Simulation summary

compound & system & theory & remark & result \\
\hline
HBr on an unpassivated rutile GeO₂(110) surface & coverage 0.93 per nm², reacted: split into Br (on Ge) and H (on O), 1 Br-H bond opened & r2SCAN+rVV10 & - & E_ads,nl (nonlocal dispersion part of the adsorption energy) -0.24 eV \\
step Al(CH₃)₂* + ZrF₄* → Al(CH₃)₂F* + ZrF₃* on ZrAl₃(110) (D0_23 structure, Al-terminated) & - & rev-vdW-DF2 & this method missed its lab check; the saddle has no imaginary mode on a rigid slab & activation energy relative to the separately adsorbed reactants 0.66 eV \\